1. trigonal PtAgRbF₆ (P312): DFT (LDA) (remark: doubtful) electron band mass 4.75 m_0
2. cubic MgNa₂Ba (Fm3̄m): DFT-HSE06 incompressibility 12 GPa
3. HfPt2Au (I4/mmm): DFT-PBEsol N(E) within ~0.4 eV of E_F 0.291 states/eV per atom, Γ-point frequency of the computational cell's topmost phonon branch 170.6 1/cm
4. rhombohedral SbGaSSe₂ (R3m): r²SCAN+D3(BJ) (remark: without LO-TO splitting) highest-frequency Γ mode without LO–TO splitting 406 1/cm